[r²SCAN] (O2)_i in a-InGaZnO4 (270 K/ps quench), at a site beside a void where it rests at charge 0 as a triplet O2 molecule, with O bonded to no metal, and O bonded to no metal (remark: a learned potential made the glass; not checked against measurements, and a related check on crystals missed; one site in one model): transition level below conduction band (0/-2) = 0.12 eV, transition level below conduction band (0/-1) = 0.10 eV, transition level below conduction band (-1/-2) = 0.15 eV